Computed values

compound & symmetry & theory & separation of the two highest valence bands in the VBM spin channel [eV] \\
\hline
Rb$_{2}$NaFeOF$_{5}$ & I4mm & r2SCAN+U & 0.00 \\
Tl2SrPuSe4 & P2/m & r2SCAN+rVV10 & 0.26 \\